First-principles data

With B1WC, we obtain for triclinic InGa3Al4SbAs7 [#1] (remark: doubtful: it includes the strain energy of another functional's geometry) an energy of mixing from InGa3Al4As8 and InGa3Al4Sb8 in the C2 structure of 16.31 meV/atom.